DFT results

| Crystal | Method | Remark | Thermochemical threshold energy at 0 K [eV] |
|---|---|---|---|
| loss of Cl⁻ from AlCl2(NH2) on gas-phase electron attachment to leave neutral AlCl(NH2) | CCSD(T)//ωB97X-D3(BJ) | not checked against measurements | 1.58 |
| loss of I⁻ from AsI3 on gas-phase electron attachment to leave neutral AsI2 | CCSD(T)//ωB97X-D3(BJ) | not checked against measurements | -1.15 |